Compound, Symmetry, Case, Functional, Remark, Result
Bi2O2Se, C2/c, holes, HSE06 + spin-orbit coupling, -, Seebeck coefficient at 900 K and a carrier concentration of 1e+18 cm⁻³ 790 uV/K; Seebeck coefficient at 900 K and a carrier concentration of 1e+19 cm⁻³ 600 uV/K; Seebeck coefficient at 900 K and a carrier concentration of 1e+20 cm⁻³ 402 uV/K; Seebeck coefficient at 900 K and a carrier concentration of 1e+21 cm⁻³ 209 uV/K
rhombohedral GdScO3, "R-3, No. 148", at 300 K, r²SCAN, -, wavenumber below which vibrational modes carry 50% of the heat current 53 1/cm; wavenumber below which vibrational modes carry 90% of the heat current 181 1/cm
Y6MnSi2S14, P3, at 300 K, r²SCAN, -, lattice contribution to the thermal conductivity along a within one grain of size 100 nm 1.3 W/m-K; κL along b in a single 100 nm grain 1.3 W/m-K; grain-interior phonon thermal conductivity parallel to c at 100 nm grain size 1.5 W/m-K
monoclinic CaWO4, "P2/c, No. 13", at 300 K, r²SCAN, -, median mean free path of heat carriers 7.5 nm; thermal-conductivity-weighted median phonon group velocity 2.6 km s⁻¹; median lifetime of heat-carrying phonons 3.1 ps
hexagonal Ba3Rh2MoO9, "P6_3/mmc, No. 194", -, r²SCAN, -, maximum phonon frequency 777 1/cm; average phonon frequency 323 1/cm; Debye temperature from the mean lattice vibrational frequency 619 K; widest phononic band gap 37 1/cm; zero-point energy (ZPE) 60.1 meV atom⁻¹; specific isochoric heat capacity cv at T = 298 K 0.346 kJ/(kg K)
Mn3TeO6, R-3, -, r²SCAN+U and HSE06, -, frequency ω of the strongest infrared-active mode 383 1/cm; band strength A of the most intense IR absorption 1662 km/mol; sum of IR intensities 6165 km/mol; highest polar longitudinal optical phonon frequency 725 1/cm
rhombohedral NiMnCr2O6, "R3, No. 146", -, r²SCAN+U, -, average phonon frequency of the Ni atoms 229 1/cm; average phonon frequency of the Mn atoms 346 1/cm; average phonon frequency of the Cr atoms 323 1/cm; average phonon frequency of the O atoms 491 1/cm
Ba3SrTi4O12, I4mm, -, r²SCAN, -, ordinary index of refraction no (E ⊥ c) 2.383; refractive index for light polarized along the c axis 2.252
BaAu2P4, Fddd, electrons, r²SCAN + spin-orbit coupling, "The undoped crystal's own electrons and holes change the coefficient by 10 μV/K or more up to 10¹⁹ per cm³ at 600 K and up to 10²⁰ at 900 K, and the second set's often at heavier doping and lower temperature too. Those values, of which some even have their sign reversed, hang on the gap, and on giving electrons and holes the same relaxation time. r2SCAN usually makes a gap too narrow. HSE06 gives these bands a gap of 0.75 eV", Seebeck coefficient at 300 K and a carrier concentration of 1e+18 cm⁻³ -550 uV/K; Seebeck coefficient at 300 K and a carrier concentration of 1e+19 cm⁻³ -353 uV/K; Seebeck coefficient at 300 K and a carrier concentration of 1e+20 cm⁻³ -171 uV/K; Seebeck coefficient at 300 K and a carrier concentration of 1e+21 cm⁻³ -56 uV/K
cubic ScNi2Ga, "Fm-3m, No. 225", -, r²SCAN, -, superconducting gap parameter Δ 0.076 meV; London magnetic penetration depth 44 nm; coherence length 970 nm; phonon-enhanced Sommerfeld coefficient 7.9 mJ/(K² mol of formula units); spin-summed density of states at the Fermi energy 0.58 per eV per atom; plasma frequency ωp 5.4 eV
Th3P4, I-43d, at 600 K, r²SCAN, -, wavenumber below which vibrational modes carry 50% of the heat current 55 1/cm; wavenumber below which vibrational modes carry 90% of the heat current 113 1/cm
tetragonal ordered CuGa0.5Al0.5Se2, "I-4, No. 82", -, r²SCAN, signs depend on the cell's orientation, e14 coefficient -0.02 C/m²; e15 coefficient 0.04 C/m²; e31 coefficient 0.01 C/m²; e36 coefficient -0.01 C/m²